Calculated properties

We ran RPBE//rev-vdW-DF2 on the reaction Al(CH3)2(Cp)* → Al(CH3)(Cp)* + CH3* on Al/Rh-terminated RhAl(110) (remark: this method puts whole depositions too far uphill) and found that its ΔrE for separately adsorbed species is -0.23 eV.